## the aqueous cleavage of the Si-O bond of Si(CH=CH2)(CH3)2-OSiH3 (a cluster model of a silylated oxide or low-k film) by H3PO4, 3 further explicit waters, etchant at 1 mol/L, direct path with no adduct
ωB97M-V/C-PCM//B3LYP-D4 results
remark: this method missed its lab check; the change with temperature is unreliable
log10 of the Eyring rate constant per bond (s⁻¹) at 80 °C and 1 M etchant: -4.4
log10 of the Eyring rate constant per bond (s⁻¹) at 160 °C and 1 M etchant: -3.0

## reaction of H3O⁺(aq) with the InAs model cluster In(OH)2(H2O)-AsH2 that hydrolyzes the In–As bond, no extra explicit waters, [etchant] = 1 mol/L, by hydrolysis
PBE0-D3(BJ)/SMD//B3LYP-D4 results
remark: this method missed its lab check; the change with temperature is unreliable; the metal has fewer neighbors than in many solids, so may react far more easily than its film; the metal may hold too few waters; with so few waters the barrier may be far off; ωB97M-V's barriers on metals are below measured ones
log10 of the Eyring rate constant per bond (s⁻¹) at 80 °C and 1 M etchant: -3.3
log10 of the Eyring rate constant per bond (s⁻¹) at 160 °C and 1 M etchant: -0.6

## the aqueous cleavage of the Si-Si bond of SiH(SiH3)2-SiH3 (a cluster model of silicon) by water, 1 further explicit water, in pure water, direct path with no adduct
DLPNO-CCSD(T)/CBS//B3LYP-D4 plus ωB97M-V/SMD solvation results
remark: this method missed its lab check; the change with temperature is unreliable; a structure keeps a stray imaginary mode
log10 of the pseudo-first-order Eyring rate constant per bond in s⁻¹ at 80 °C in pure water: -14.6
log10 of the pseudo-first-order Eyring rate constant per bond in s⁻¹ at 160 °C in pure water: -10.7

## Al–N bond cleavage by aqueous HF in [Al(OH)3–NH2]⁻ (a cluster model of AlN in alkaline solution), 3 additional explicit water molecules, 1 M etchant, pathway in which the metal first binds the incoming group
ωB97M-V/C-PCM//B3LYP-D4 results
remark: this method missed its lab check; the change with temperature is unreliable; the metal has fewer neighbors than in many solids, so may react far more easily than its film; the metal may hold too few waters; ωB97M-V's barriers on metals are below measured ones
log10 of the Eyring rate constant per bond (s⁻¹) at 80 °C and 1 M etchant: 10.6

## the aqueous cleavage of the Si-O bond of Si(OH)3-OAs(OH)2 (a cluster model of arsenic-doped oxide) by water (helped by NH3), 3 further explicit waters, etchant at 1 mol/L, associative path
PBE0-D3(BJ)/SMD//B3LYP-D4 results
remark: this method missed its lab check; the change with temperature is unreliable
log10 of the Eyring rate constant per bond (s⁻¹) at 80 °C and 1 M etchant: 3.0

## aqueous-phase reaction of HF, aided by H3O⁺, with the silicon nitride model compound Si(NHSiH3)2(NH2)-NH2 to break the Si–N bond, associative mechanism, 3 additional explicit waters, preformed etchant complex at 1 mol/L
PBE0-D3(BJ)/SMD//B3LYP-D4 results
remark: this method missed its lab check; the change with temperature is unreliable; rough, as its top isn't a saddle; ωB97M-V's Si-N barriers are far below those from measured etch rates
decadic logarithm of the Eyring–Polanyi rate per bond in s⁻¹ at 80 °C with the pre-formed etchant complex at 1 mol dm⁻³: 7.4

## Si(CH2Cl)(CH3)2-OSiH3 (cluster model of a silylated oxide or low-k film) undergoing Si-O bond cleavage in water by HF with H3O⁺, 3 more waters included explicitly, 1 mol dm⁻³ etchant with its components already associated, proceeds directly with no adduct
ωB97M-V/C-PCM//B3LYP-D4 results
remark: this method missed its lab check; the change with temperature is unreliable
decadic logarithm of the Eyring–Polanyi rate per bond in s⁻¹ at 80 °C with the pre-formed etchant complex at 1 mol dm⁻³: -2.1

## aqueous cleavage of the Si-O bond of Si(OH)2-O in the ring Si(OH)2O(SiH2O)4 (a cluster model of SiO2) by HF2⁻, with 3 extra explicit water molecules and 1 M etchant, via an associative route
PBE0-D3(BJ)/SMD//B3LYP-D4 results
remark: this method missed its lab check; the change with temperature is unreliable; rough, as its top isn't a saddle
log10 of the Eyring rate constant per bond (s⁻¹) at 80 °C and 1 M etchant: 4.6